Computed values

formula  space group  method  result
tetragonal BaCuS2  P4/nmm, no. 129  r²SCAN  V_zz(Ba) 5.86 ×10²¹ V/m²; barium electric field gradient (EFG) asymmetry parameter 0.00; size of the Ba NMR quadrupolar coupling C_Q 33.5 MHz; highest Ba NQR frequency 16.7 MHz; V_zz(Cu) -6.75 ×10²¹ V/m²; copper electric field gradient (EFG) asymmetry parameter 0.00
tetragonal CaNi4In6  I-42m, no. 121  r²SCAN  V_zz(Ca) 2.15 ×10²¹ V/m²; calcium electric field gradient (EFG) asymmetry parameter 0.00; size of the Ca NMR quadrupolar coupling C_Q 2.12 MHz; highest Ca NQR frequency 0.455 MHz; V_zz(Ni) -2.10 ×10²¹ V/m²; nickel electric field gradient (EFG) asymmetry parameter 0.93
rhombohedral Ba2NiGe  R3m, no. 160  r2SCAN+rVV10  V_zz(Ni) 3.59 ×10²¹ V/m²; nickel electric field gradient (EFG) asymmetry parameter 0.00; size of the Ni NMR quadrupolar coupling C_Q 14.0 MHz; highest Ni NQR frequency 7.02 MHz; V_zz(Ge) -1.39 ×10²¹ V/m²; germanium electric field gradient (EFG) asymmetry parameter 0.00
trigonal MgGaAlF6  P312, no. 149  r²SCAN  V_zz(F) 5.60 ×10²¹ V/m²; fluorine electric field gradient (EFG) asymmetry parameter 0.72
orthorhombic YIr2Al5  Immm, no. 71  r²SCAN  V_zz(Y) 12.6 ×10²¹ V/m²; yttrium electric field gradient (EFG) asymmetry parameter 0.33
trigonal ordered W0.75Mo0.25Te0.5SeS0.5  P3m1, no. 156  r2SCAN+rVV10  V_zz(Mo) -9.40 ×10²¹ V/m²; molybdenum electric field gradient (EFG) asymmetry parameter 0.00; size of the Mo NMR quadrupolar coupling C_Q 5.00 MHz; highest Mo NQR frequency 1.50 MHz
hexagonal SrAg2  P6/mmm, no. 191  r²SCAN  V_zz(Sr) -0.72 ×10²¹ V/m²; strontium electric field gradient (EFG) asymmetry parameter 0.00; size of the Sr NMR quadrupolar coupling C_Q 5.31 MHz; highest Sr NQR frequency 0.885 MHz; V_zz(Ag) 8.26 ×10²¹ V/m²; silver electric field gradient (EFG) asymmetry parameter 0.00
Fr2TaOCl5  I4mm  r2SCAN+rVV10  V_zz(O) -5.73 ×10²¹ V/m²; oxygen electric field gradient (EFG) asymmetry parameter 0.00; size of the O NMR quadrupolar coupling C_Q 3.55 MHz; highest O NQR frequency 1.06 MHz
rhombohedral Bi2Te2S  R3m, no. 160  r2SCAN+rVV10  V_zz(S) -5.71 ×10²¹ V/m²; sulfur electric field gradient (EFG) asymmetry parameter 0.00; size of the S NMR quadrupolar coupling C_Q 9.57 MHz; highest S NQR frequency 4.79 MHz
monoclinic Sc6CO2N3  C2/m, no. 12  r²SCAN  V_zz(C) -0.20 ×10²¹ V/m²; carbon electric field gradient (EFG) asymmetry parameter 0.48; V_zz(O) 0.09 ×10²¹ V/m²; oxygen electric field gradient (EFG) asymmetry parameter 0.28; size of the O NMR quadrupolar coupling C_Q 0.055 MHz; highest O NQR frequency 0.016 MHz
triclinic C34H24N6O10Zn2  P-1, no. 2  r2SCAN+rVV10  V_zz(Zn) 1.83 ×10²¹ V/m²; zinc electric field gradient (EFG) asymmetry parameter 0.85; size of the Zn NMR quadrupolar coupling C_Q 5.41 MHz; highest Zn NQR frequency 1.47 MHz
NaGdTiO4  Pbcm  r²SCAN  V_zz(Na) -0.47 ×10²¹ V/m²; sodium electric field gradient (EFG) asymmetry parameter 0.19; size of the Na NMR quadrupolar coupling C_Q 1.18 MHz; highest Na NQR frequency 0.596 MHz; V_zz(Gd) -18.1 ×10²¹ V/m²; gadolinium electric field gradient (EFG) asymmetry parameter 0.65
orthorhombic Y2MnNi2  Immm, no. 71  r²SCAN  V_zz(Ni) 2.73 ×10²¹ V/m²; nickel electric field gradient (EFG) asymmetry parameter 0.07; size of the Ni NMR quadrupolar coupling C_Q 10.7 MHz; highest Ni NQR frequency 5.35 MHz
orthorhombic HfCu2Au  Pmmn, no. 59  r²SCAN  V_zz(Hf) 8.23 ×10²¹ V/m²; hafnium electric field gradient (EFG) asymmetry parameter 0.61; size of the Hf NMR quadrupolar coupling C_Q 670 MHz; highest Hf NQR frequency 138 MHz; V_zz(Cu) 1.60 ×10²¹ V/m²; copper electric field gradient (EFG) asymmetry parameter 0.43
orthorhombic LiMgSbO4  Imma, no. 74  r²SCAN  V_zz(Li) 0.069 ×10²¹ V/m²; lithium electric field gradient (EFG) asymmetry parameter 0.96; size of the Li NMR quadrupolar coupling C_Q 0.066 MHz; highest Li NQR frequency 0.038 MHz; V_zz(Mg) 1.55 ×10²¹ V/m²; magnesium electric field gradient (EFG) asymmetry parameter 0.40
Ca2Mn2Zn15  R-3m  r²SCAN  V_zz(Ca) 0.12 ×10²¹ V/m²; calcium electric field gradient (EFG) asymmetry parameter 0.18; size of the Ca NMR quadrupolar coupling C_Q 0.120 MHz; highest Ca NQR frequency 0.026 MHz; V_zz(Mn) 2.01 ×10²¹ V/m²; manganese electric field gradient (EFG) asymmetry parameter 0.18
orthorhombic Ti2Rh3Ir3  Pmmm, no. 47  r²SCAN  V_zz(Ti) 0.53 ×10²¹ V/m²; titanium electric field gradient (EFG) asymmetry parameter 0.99; size of the Ti NMR quadrupolar coupling C_Q 3.18 MHz; highest Ti NQR frequency 0.610 MHz
monoclinic Sc3Zn4Sn2  C2/m, no. 12  r²SCAN  V_zz(Sn) 4.18 ×10²¹ V/m²; tin electric field gradient (EFG) asymmetry parameter 0.08
rhombohedral Cs6UO6  R-3, no. 148  r2SCAN+rVV10  V_zz(Cs) -18.8 ×10²¹ V/m²; cesium electric field gradient (EFG) asymmetry parameter 0.70; size of the Cs NMR quadrupolar coupling C_Q 1.56 MHz; highest Cs NQR frequency 0.316 MHz; V_zz(U) 3.38 ×10²¹ V/m²; uranium electric field gradient (EFG) asymmetry parameter 0.00
rhombohedral Na2HgMnBr6  R3, no. 146  r2SCAN+U+rVV10  V_zz(Mn) 0.25 ×10²¹ V/m²; manganese electric field gradient (EFG) asymmetry parameter 0.08; size of the Mn NMR quadrupolar coupling C_Q 2.03 MHz; highest Mn NQR frequency 0.609 MHz
hexagonal BaCuBi  P63/mmc, no. 194  r2SCAN+rVV10  V_zz(Ba) -2.60 ×10²¹ V/m²; barium electric field gradient (EFG) asymmetry parameter 0.00; size of the Ba NMR quadrupolar coupling C_Q 14.8 MHz; highest Ba NQR frequency 7.41 MHz; V_zz(Cu) 7.67 ×10²¹ V/m²; copper electric field gradient (EFG) asymmetry parameter 0.00
hexagonal ScNi3Zn2  P6/mmm, no. 191  r²SCAN  V_zz(Sc) 1.59 ×10²¹ V/m²; scandium electric field gradient (EFG) asymmetry parameter 0.00; size of the Sc NMR quadrupolar coupling C_Q 8.43 MHz; highest Sc NQR frequency 1.81 MHz; V_zz(Ni) -3.76 ×10²¹ V/m²; nickel electric field gradient (EFG) asymmetry parameter 0.13
tetragonal MnCoAl2  P4/mmm, no. 123  r²SCAN  V_zz(Mn) -0.80 ×10²¹ V/m²; manganese electric field gradient (EFG) asymmetry parameter 0.00; size of the Mn NMR quadrupolar coupling C_Q 6.41 MHz; highest Mn NQR frequency 1.92 MHz; V_zz(Co) 3.49 ×10²¹ V/m²; cobalt electric field gradient (EFG) asymmetry parameter 0.00
Sc5TiGa6  C2/m  r²SCAN  V_zz(Ti) 0.73 ×10²¹ V/m²; titanium electric field gradient (EFG) asymmetry parameter 0.96; size of the Ti NMR quadrupolar coupling C_Q 4.37 MHz; highest Ti NQR frequency 0.844 MHz
orthorhombic Zr3AsN  Cmcm, no. 63  r²SCAN  V_zz(As) -4.69 ×10²¹ V/m²; arsenic electric field gradient (EFG) asymmetry parameter 0.17; size of the As NMR quadrupolar coupling C_Q 35.3 MHz; highest As NQR frequency 17.7 MHz; V_zz(N) -1.71 ×10²¹ V/m²; nitrogen electric field gradient (EFG) asymmetry parameter 0.81
orthorhombic RbTlSO4  Cmcm, no. 63  r²SCAN  V_zz(Rb) 2.71 ×10²¹ V/m²; rubidium electric field gradient (EFG) asymmetry parameter 0.09; size of the Rb NMR quadrupolar coupling C_Q 8.73 MHz; highest Rb NQR frequency 4.37 MHz; V_zz(Tl) 2.45 ×10²¹ V/m²; thallium electric field gradient (EFG) asymmetry parameter 0.99
hexagonal HfZn2  P63/mmc, no. 194  r²SCAN  V_zz(Hf) -27.3 ×10²¹ V/m²; hafnium electric field gradient (EFG) asymmetry parameter 0.00; size of the Hf NMR quadrupolar coupling C_Q 2225 MHz; highest Hf NQR frequency 477 MHz; V_zz(Zn) 3.67 ×10²¹ V/m²; zinc electric field gradient (EFG) asymmetry parameter 0.00
monoclinic PtGeSe3  C2/m, no. 12  r2SCAN+rVV10  V_zz(Ge) -2.18 ×10²¹ V/m²; germanium electric field gradient (EFG) asymmetry parameter 0.13; size of the Ge NMR quadrupolar coupling C_Q 10.3 MHz; highest Ge NQR frequency 1.72 MHz
ScMn2Si2  Pbcm  r²SCAN  V_zz(Sc) 1.69 ×10²¹ V/m²; scandium electric field gradient (EFG) asymmetry parameter 0.62; size of the Sc NMR quadrupolar coupling C_Q 8.99 MHz; highest Sc NQR frequency 1.85 MHz
Na3SrEu2Sb2As  Amm2  r2SCAN+rVV10  V_zz(Sr) 4.40 ×10²¹ V/m²; strontium electric field gradient (EFG) asymmetry parameter 0.28; size of the Sr NMR quadrupolar coupling C_Q 32.5 MHz; highest Sr NQR frequency 5.38 MHz; V_zz(Eu) 8.63 ×10²¹ V/m²; europium electric field gradient (EFG) asymmetry parameter 0.09
monoclinic BaCaGa  C2/m, no. 12  r²SCAN  V_zz(Ba) -8.38 ×10²¹ V/m²; barium electric field gradient (EFG) asymmetry parameter 0.62; size of the Ba NMR quadrupolar coupling C_Q 47.8 MHz; highest Ba NQR frequency 25.4 MHz; V_zz(Ca) 1.35 ×10²¹ V/m²; calcium electric field gradient (EFG) asymmetry parameter 0.24
hexagonal Ca2YZn6  P6/mmm, no. 191  r²SCAN  V_zz(Zn) 7.54 ×10²¹ V/m²; zinc electric field gradient (EFG) asymmetry parameter 0.34; size of the Zn NMR quadrupolar coupling C_Q 22.3 MHz; highest Zn NQR frequency 6.53 MHz